Calculated properties

r2SCAN+rVV10 gives ordered Ba1.5Sr1.5BiN (No. 194) a B/G of 1.24, a longitudinal wave velocity of 3.67 km/s, a vt of 2.28 km/s, a Debye sound velocity vD of 2.52 km/s, a Debye temperature θD of 239 K and a κL,min of 0.47 W m⁻¹ K⁻¹.